DFT results

beta-silicon nitride (P6_3/m), Mn_Si, charge -2, spin 5/2, about Cs symmetry, nucleus: N with 2 Si at 1.64 Å and 1 Mn at 1.99 Å, 1.99 Å from the atom with the most spin
functional: r2SCAN on HSE06 geometries
¹⁴N NQCC: 1.37 MHz
atomic spin population (Voronoi partitioning): 0.086 electrons

aluminum nitride, B_Al, charge +1, spin 1/2, about Cs symmetry, nucleus: N with 3 Al at 1.88 to 1.90 Å, with the most spin
functional: r2SCAN on HSE06 geometries
¹⁴N NQCC: 5.66 MHz
atomic spin population (Voronoi partitioning): 0.786 electrons

gallium nitride, (P_N–F_i) defect complex, charge 0, spin 1/2, about Cs symmetry, nucleus: N with 4 Ga at 1.93 to 1.98 Å, 3.19 Å from the atom with the most spin
functional: HSE
remark: this charge is never the stable one; the sign means little, as η is near 1
¹⁴N NQCC: -0.38 MHz
η: 0.98

cubic boron nitride, (V_B–V_N) defect complex, charge +2, spin 1, about C3v symmetry, nucleus: N with 4 B at 1.56 to 1.58 Å, 2.47 Å from the atom with the most spin, mean of 6 alike
functional: r2SCAN on HSE06 geometries
¹⁴N NQCC: 0.29 MHz
atomic spin population (Voronoi partitioning): 0.038 electrons